Simulation summary

HSE run on Si2N2O (Cmc21), Cr on Si's site, charge -1, spin 3/2, about C1 symmetry, nucleus: Cr with 1 O at 1.84 Å and 3 N at 1.91 to 1.92 Å, part of the defect and with the most spin (remark: transition-metal guests' couplings missed their lab check; the orbital term is left out, and may be large) finished: ⁵³Cr hyperfine tensor eigenvalue with the smallest absolute value = 17.2 MHz, ⁵³Cr principal hyperfine coupling constant (intermediate in magnitude) = 24.9 MHz, ⁵³Cr hyperfine tensor eigenvalue with the largest absolute value = 30.7 MHz, core-electron part of the ⁵³Cr isotropic HFCC = 51.1 MHz